First-principles data

Compound; Symmetry; Theory; Result
Mn₆Pt₂N; P4/mmm; DFT (PBE); "largest atomic moment 3.27 μB; magnetisation 0.00 T; size of the spin polarisation at Fermi level 0.0 %; lead of parallel spins over the best other order -292 meV per magnetic atom"
YPdBr6; P-1; r²SCAN+rVV10; "largest atomic moment 0.50 μB; magnetisation 0.00 T; lead of parallel spins over the best other order -5 meV per magnetic atom"
K6Ir2O7; C2/m; r2SCAN meta-GGA; "largest atomic moment 1.03 μB; magnetisation 0.00 T; lead of parallel spins over the best other order -106.6 meV per magnetic atom"
NaFe₂F₇; C2/c; r²SCAN+U; "largest atomic moment 4.05 μB; magnetisation 0.00 T; lead of parallel spins over the best other order -121 meV per magnetic atom"